Calculated properties

| compound | symmetry | system | theory | remark | result |
|---|---|---|---|---|---|
| gas-phase reaction GaCl2(NiPr2) → GaHCl2 + iPrN=CMe2 | - | - | transition-state theory on r²SCAN-D4//PBE0-D3(BJ) | not checked against measurements | lg(k∞/s⁻¹) at T = 200 °C -1.6; lg(k∞/s⁻¹) at T = 300 °C 1.0; lg(k∞/s⁻¹) at T = 400 °C 2.9 |
| C₂H₂/Ru(0001) adsorption system | - | - | RPBE//rev-vdW-DF2 | the same calculation in rev-vdW-DF2 missed its lab check | chemisorption or physisorption energy (negative if bound) -2.42 eV; energy of formation from CH₄(g) and H₂(g) 2.11 eV |
| H₂S adsorbed on α-cristobalite SiO₂(101) with 4.9 Si-CH₃ per nm² | - | adsorbed without dissociation, 0.61/nm² | HSE06-D3//r²SCAN+rVV10 | not checked against measurements | E_slab+ads − E_slab − E_ads,free -0.27 eV |
| bare α-Al2O3(1-102) | - | recoil ejection of O from the surface, kick along the outward normal to the O atom, which has 3 O-Al bonds to the surface and is outermost, 1.22 nm² cell at 0 K | r2SCAN meta-GGA | not checked against measurements | neutral O removal energy at frozen geometry 9.54 eV |
| cyclo[C(CH₃)(SiCl)CHCHCHCH]* → cyclo[C(CH₃)(Si)CHCHCHCH]* + Cl* on Si-terminated PtSi(011) (b < a < c) | - | - | rev-vdW-DF2 | not checked against measurements; the surface itself rearranges | ΔE_rxn (species adsorbed separately) -0.31 eV |
| isolated neutral Mg–Ba diatomic system | - | spin-polarized (unrestricted), lowest state found | scalar-relativistic CCSD(T) | less sure, as one determinant describes the pair poorly; unlike r2SCAN's | Nα − Nβ at R = 3.25 Å 0.00 |
| an intermediate of the gas-phase ligand exchange Ga(C2H5)3 + AlH3 → GaH(C2H5)2 + AlH2(C2H5) | - | singlet, with both the old and the new bonds | PBE0-D3(BJ)//ωB97X-D3(BJ) | not checked against measurements | H_rel (298 K, separated reactants as zero) -111.8 kJ/mol |
| Rh(CH₃NC(CH₃)NCH₂)(CO)₂(ad) → Rh(CO)₂(ad) + CH₃NC(CH₃)NCH₂(ad) on RhAl(110) (Al/Rh termination) | - | - | harmonic transition-state theory on rev-vdW-DF2 | this method missed its lab check on barriers | lg(k_fwd/s⁻¹) at 200 °C 10.2; lg(k_fwd/s⁻¹) at 300 °C 10.6; lg(k_fwd/s⁻¹) at 400 °C 10.9; log10 of the reverse rate coefficient in s⁻¹ per surface site at 300 °C, for unit coverages of the reacting species 4.1 |
| β-Si₃N₄(0001) with NH₂ at 6.0 × 10¹⁴ cm⁻² and NH at 6.0 × 10¹⁴ cm⁻² | - | reaction N-SiH2I* + NH2 → N-SiHI* + NH3 (hydrogen abstraction by a radical; following N-H* + SiH2I2 → N-SiH2I* + HI; the grafted Si is bonded to one NH of the surface), slab area 1.50 nm² per cell | transition-state theory on HSE06-D3(BJ)//r²SCAN+rVV10 | not checked against measurements | log10 of the barrier-crossing rate in s⁻¹ per vacant site from the gas phase at 100 °C and 1 Torr 4.7; log10 of the barrier-crossing rate in s⁻¹ per vacant site from the gas phase at 200 °C and 1 Torr 4.4; log10 of the barrier-crossing rate in s⁻¹ per vacant site from the gas phase at 300 °C and 1 Torr 4.3; log10 of the barrier-crossing rate in s⁻¹ per vacant site from the gas phase at 400 °C and 1 Torr 4.2; log10 of the rate constant (s⁻¹) for reaction from the adsorbed state at 100 °C 10.7; log10 of the rate constant (s⁻¹) for reaction from the adsorbed state at 200 °C 10.8 |
| zinc substituting for hafnium near the interface of amorphous HfO₂ on amorphous InGaZn₄O₇ | - | distance to interface 1 = 1.0 Å, in a-HfO₂, O coordination number 5 | r2SCAN meta-GGA | one site in one model; the same calculation in HSE06 missed its lab check | effective electron correlation energy, U_eff, of the defect in charge state +1 0.10 eV; effective electron correlation energy, U_eff, of the defect in charge state 0 0.30 eV; effective electron correlation energy, U_eff, of the defect in charge state -1 -0.10 eV |
| (Sc, Ta) co-doped rutile TiO₂ with 1 Sc and 1 Ta on Ti sites in 16 formula units | - | lowest arrangement found, stress-free, space group Fmm2, the ideal rutile cell's axes a ≤ b | DFT (PBEsol) | not checked against measurements; functionals disagree on how polar it is; the cell is polar, so this may be a frozen ferroelectric's response; undoped rutile TiO2 comes out much too soft; includes local shifts around the defects | ionic polarisation using formal charges 9.7 μC/cm2 |
| amorphous InGaZnO₄ with 6.9 OH groups/nm² | - | surface O atom (bonded to H and Zn, and to Si of the adsorbate; donating an H bond to O; 0.8 Å below the adsorbate-free surface's top heavy atom; one of 2 alike) beside intact adsorbed Si2Cl6, adsorption density 0.86 nm⁻² | r²SCAN+rVV10 | one small patch, and a learned potential made the glass; the surface is metastable, as it has a lower form; at best metastable, as a reacted form is lower; a bond of the surface opens | bond length d(O-H) 0.98 angstrom; bond length d(O-Zn) 1.96 angstrom; O(surface)-Si(adsorbate) bond distance 1.75 angstrom; hydrogen-bond distance from the donated H to the O acceptor 1.87 angstrom |
| amorphous HfO₂ with 6.7 OH groups/nm² | - | N atom (bonded to 2 H and N; accepting an H bond from O, donating an H bond to O) of intact adsorbed N2H4, adsorption density 0.84 nm⁻² | PBEsol ΔSCF on r²SCAN+rVV10 geometries | its lab check passed, but had no case like this; one small patch, and a learned potential made the glass | N 1s BE (vs. E_vac of the adsorbate-free surface, one-point calibration to experiment) 405.37 eV |
| the gas-phase dissociative electron attachment e⁻ + C5Me5H → C9H13⁻ (SMILES CC1=C(C)C(C)=C(C)[CH]1) + CH3 | - | parent molecule: pentamethylcyclopentadiene | B2GP-PLYP-D3(BJ)//ωB97X-D3(BJ) | not checked against measurements | reaction threshold energy from thermochemistry at 0 K 1.48 eV |
| CoSi₂(111) (bare, Si-Co-Si termination) | - | intact adsorbed acetone, adsorption density 0.91 nm⁻² | r²SCAN on r²SCAN+rVV10 geometries | a bond of the surface opens | electron work function (EWF) with adsorbate 4.82 eV |
| amorphous In-Ga oxide (In:Ga = 1:1) | - | In atom (bonded to 6 O; 2.82 Å from the defect) at interstitial H (charge -1; as a hydroxyl; nearest metals In at 2.6 Å, In at 2.7 Å, Ga at 2.8 Å, In at 2.8 Å and In at 3.0 Å) | r2SCAN meta-GGA | not checked against measurements; a learned potential made the glass; the structure isn't a minimum in HSE06; metals trap two of the electrons, and in HSE06 such forms are almost never as stable as charge +1; includes a lasting rearrangement of the glass; without the cell's charged background, about 0.2 eV higher per unit of positive charge; with the core hole its sign may differ | In 1s binding energy shift in the initial-state approximation, relative to the In mean in the pristine film 0.20 eV; initial-state indium 1s core-electron binding energy minus that of the same atom without the defect 0.43 eV |
| gaseous TiH2Cl⁺ | - | triplet, rearranged, cation of: chlorodihydridotitanium | PBE0-D3(BJ)//ωB97X-D3(BJ) | the singlet is spin-contaminated, so the true gap is probably about twice this | E(singlet) − E(triplet) 0.40 eV |
| polar Pca2₁ HfO₂ containing Mn on 6.25% of cation sites together with compensating O-site vacancies on 3.12% of O sites | - | at zero stress, one Hf₃₀Mn₂O₆₂ SQS realization, spatially uniform switching, roles of polar and spacer layers exchanged | HSE06 on r²SCAN+rVV10 geometries | not checked against measurements | energy barrier to polarisation reversal, ΔEb 67.3 meV per formula unit |
| Pt in place of one Si atom 3.5 Å below the Ni-terminated δ-Ni2Si(100) surface | - | axes b < a < c | r²SCAN+rVV10 on rescaled rev-vdW-DF2 geometries | the same calculation in rev-vdW-DF2 missed its lab check on pure metals; the clean slab may be magnetic | reaction energy ΔE for host + Pt(s) → Pt-substituted host + Si(s) 2.33 eV |
| w-AlN | - | B interstitial (Bᵢ), in the energetically most favorable arrangement on its migration route | r2SCAN meta-GGA | not checked against measurements | lowest principal value of the force dipole tensor at defect charge q = +3, Fermi level at the top of the valence band (positive when it dilates the crystal) -0.4 eV; intermediate principal component of the defect elastic dipole in charge state +3, Fermi energy at the valence-band maximum, positive for a defect that expands the host -0.4 eV; highest elastic dipole principal value for the defect with charge +3, Fermi level at the top of the valence band (expansion positive) 32.5 eV |
| amorphous Ga-Zn oxide (Ga:Zn = 5:1) | - | O atom (bonded to 2 Ga and 1 Zn; 3.02 Å from the defect) at an O vacancy (charge +2; the missing O was bonded to 2 Ga and 2 Zn; nearest metals Ga at 2.2 Å, Ga at 2.4 Å, Zn at 2.5 Å, Zn at 2.7 Å and Ga at 3.0 Å) | r2SCAN meta-GGA | not checked against measurements; a learned potential made the glass; includes a lasting rearrangement of the glass; without the cell's charged background, about 0.2 eV higher per unit of positive charge; with the core hole its sign may differ | O 1s binding energy shift in the initial-state approximation, relative to the O mean in the pristine film -0.02 eV; initial-state oxygen 1s core-electron binding energy minus that of the same atom without the defect 0.15 eV |
| amorphous In-Ga-Zn-O (In:Ga:Zn = 1:2:1) | - | O atom (neighbours Ga at 1.85 Å (which has 4 O), Ga at 1.86 Å (4 O), Ga at 2.01 Å (6 O)), pristine, quenched model 3, 1 eV broadening, energies calibrated against the measured ZnO peak | LAK with a full core hole on r²SCAN geometries | not checked against measurements; a learned potential made the glass | O K-edge XAS peak cross-section (1st of 3 peaks) 1.26 Mb; σ_abs at O K-edge peak 2 of 3 0.58 Mb; peak absorption cross section σ_peak at the oxygen K edge (3rd peak out of 3) 0.49 Mb |
| O-site N in amorphous In-Ga mixed oxide ([In]:[Ga] = 3:1) | - | in place of an O atom that had two Ga neighbors at 1.81 and 1.99 Å and one In neighbor at 2.10 Å | DD-PBE0 | a learned potential made the glass; not checked against measurements, and a related check on crystals missed; one site in one model; includes a lasting rearrangement of the glass | trap depth Ec − Et (+/-) 0.63 eV; trap level Et − Ev (+/-) 2.39 eV |
| Mo adatom on Al(111) | - | - | transition-state theory on RPBE with r²SCAN+rVV10's prefactor | the same calculation in r2SCAN+rVV10 missed its lab check on barriers; a lower route may have been missed; a lower site may have been missed; functionals disagree on its spin | rate constant k_hop(25 °C) per path, easiest direction 5.7e+08 s⁻¹; rate constant k_hop(100 °C) per path, easiest direction 3.3e+09 s⁻¹; rate constant k_hop(250 °C) per path, easiest direction 2.4e+10 s⁻¹; rate constant k_hop(400 °C) per path, easiest direction 7.2e+10 s⁻¹ |
| B4 ZnO | - | Al–vacancy defect pair (AlZn–VZn), charge -1, atom: O with 3 Zn at 1.88 to 1.89 Å, 2.2 Å from the defect | PBEsol ΔSCF on r²SCAN geometries | such values missed their lab check | O 1s core-electron binding energy shift (ΔCEBE) relative to the pristine lattice -1.45 eV |
| reaction of [Al(H₂O)₆]³⁺ with C₇H₅O₂⁻ in water to give [Al(C₇H₅O₂)(H₂O)₅]²⁺ and H₂O | - | ligand, in any protonation state: benzoate | ωB97M-V/SMD//B3LYP-D4 with 12 explicit outer waters | this method missed its lab check; the method's mean absolute error on like measurements is 1.8 log units | log K for binding at 25 °C 3.7; ΔG° of reaction at 25 °C -21.0 kJ/mol |
| ordered Hf₀.₅Zr₀.₅O₂ | Pc | Hf vacancy (VHf), polar orthorhombic phase, Hf and Zr in alternate (001) planes, charge -1, spin 1/2, about C1 symmetry, nucleus: O with 1 O at 1.32 Å and 1 Zr at 2.42 Å, part of the defect and with the most spin | PBEsol on HSE06 geometries | the state is in doubt | Fermi contact hyperfine coupling a_iso of ¹⁷O -25.1 MHz; ¹⁷O anisotropic hfi parameter (A∥ − a)/2 -90.0 MHz; oxygen-17 quadrupole coupling constant (QCC) 15.3 MHz; N↑ − N↓ in the atom's Voronoi cell 0.540 electrons |
| zinc-blende BP | - | substitutional F on the P site (FP), q = +1, S = 1/2, F relaxed off-site, no electron-phonon scattering, defect density 1e20 cm⁻³, RTA at 300 K | HSE06 (partly with r²SCAN force constants) + T-matrix and Boltzmann transport | the same calculation in r2SCAN missed its lab check on dopants that give free carriers; leaves out scattering by the defect's spin or reorientation; from a small supercell, whose images affect the defect strongly | phonon frequency at 50% thermal conductivity accumulation 2.7 THz; phonon MFP Λ at κ_cum/κL = 50% 700 nm |
| amorphous Ga-Zn-O with Ga:Zn = 1:1 | - | Zn atom (bonded to 4 O; 3.40 Å from the defect) at interstitial H (charge -1; as a hydroxyl; nearest metals Ga at 2.4 Å, Zn at 2.4 Å, Ga at 2.7 Å, Ga at 2.8 Å and Ga at 2.8 Å) | HSE06 on r²SCAN geometries | such values missed their lab check; a learned potential made the glass; metals trap two of the electrons, and in HSE06 such forms are almost never as stable as charge +1; includes a lasting rearrangement of the glass | ⁶⁷Zn quadrupolar coupling constant C_Q 15.1 MHz |
| dissociation of cyclo[C(CCH)CCHCHCHCH]* into cyclo[C(C)CCHCHCHCH]* and CH* on Mo(110) | - | - | rev-vdW-DF2 | - | C···C distance in the TS, breaking bond 2.04 angstrom; magnitude of the imaginary frequency at the transition state in the rigid-slab approximation 356 cm⁻¹; Bader charge on the adsorbate in the transition state (net) -2.54 e; ZPE correction to the forward barrier -0.08 eV |
| an isolated pair of neutral Ca and Sn atoms | - | lowest electronic state found, classical scattering by the repulsive part of the potential, by centre-of-mass energy | scalar-relativistic Hartree-Fock | not checked against measurements | σm at 100 eV 4.86 Å²; σm at 300 eV 2.80 Å²; σm at 1000 eV 1.43 Å²; σm at 3000 eV 0.710 Å² |
| CO(ads) → C(ads) + O(ads) on Rh(111) covered with 4.0 C atoms nm⁻² | - | cell cross-section 1.01 nm^2 | harmonic transition-state theory on rev-vdW-DF2 | this method missed its lab check on clean surfaces' barriers; the layer rearranges into a higher form than its reference, and a lower one may exist | lg(k_fwd/s⁻¹) at 200 °C -22.6; lg(k_fwd/s⁻¹) at 300 °C -16.6; lg(k_fwd/s⁻¹) at 400 °C -12.3; log10 of the reverse rate coefficient in s⁻¹ per surface site at 300 °C, for unit coverages of the reacting species -0.9; log₁₀ of the reaction probability per gas-surface collision at 300 °C, without blocking by the layer -16.5 |